First-principles data

| crystal | case | method | remark | H-Si internuclear distance across the new bond in the optimized product structure [Å] | O-Ge internuclear distance across the new bond in the optimized product structure [Å] |
|---|---|---|---|---|---|
| otherwise clean Si0.5Ge0.5(001)-2×1, strained to the lattice of Si (−2.0%) | reaction OH* → O* + H* (decomposition of an adsorbed fragment; the group's H moves to a surface Si atom that is two bonds from its site, and its O atom bonds to a surface Ge atom that is bonded to its site) at the two atoms of one dimer (Si-OH and Si-H), 2.36 nm² cell | r2SCAN+rVV10 | one random arrangement of the alloy | 1.50 | 1.89 |